{"compound": "Li2TeI6", "space_group": "P-31m", "method": "DFT-LDA", "formation energy [eV per atom]": -0.98}
{"compound": "Cd3MnO4", "space_group": "Pmmm", "method": "DFT (PBEsol)", "remark": "not the ground state", "formation energy [eV per atom]": -1.08}